Calculated properties

ordered Hf₀.₅Zr₀.₅O₂ (space group Pc), +1% [100] uniaxial strain, lateral dimensions fixed; GGA-PBE; average distance from each atom to its closest neighbor: 2.096 Å; minimum distance from Zr to its nearest neighbors: 2.059 Å; distance from Zr to its farthest first-shell neighbor: 2.306 Å
SrMnAsBi (space group I4/mmm); r²SCAN (remark: doubtful: it includes the strain energy of another functional's geometry); formation energy: -0.8 eV per atom
AlCuAuPt (space group Pmmm), under 9 GPa; GGA-PBEsol; average volume per atom: 14 Å³/atom
1T-HfS2 (space group P-3m1); GW (G₀W₀@PBE); computed lowest direct band-gap energy E_dir: 2.827 eV
NaRb₅Se₃ (space group P6̄2m); GGA-PBE; formation energy: -0.9 eV per atom
WSeS (space group P3̄m1); GFN1-xTB (tight binding); electron band mass: 0.56 m_e
CdGa2PbO6 (space group P-3m1), on the lattice of CdGa2SnO6; vdW-DF-cx; electronic density of states near the Fermi level (within about 0.2 eV): 0.184 states/eV per atom
orthorhombic ZnSiN₂ (space group Pna2₁), [010] axis strained uniaxially by +3%; GGA-PBE; hole eff. mass (directional harmonic avg.): 1.112 m_e; E(ε) − E(0): 7.785 meV/atom; uniaxial stress σ (positive in tension): 7.869 GPa